First-principles data

When the Se–O complex (Se_{Si}–Oᵢ) in diamond cubic Si (charge +2, Cs symmetry, atom: the defect's O, with 2 Si as neighbours) is calculated with r2SCAN, the bond angle Si-O-Si is 155 degrees.
We ran r2SCAN on the O–O complex (Oᵢ–Oᵢ) in β-Si₃N₄ (charge 0, C1 symmetry, atom: the defect's O with the longer distance to its nearest Si, with 2 Si as neighbours) (remark: further local modes may be missing) and found that its bond angle Si-O-Si is 135 degrees.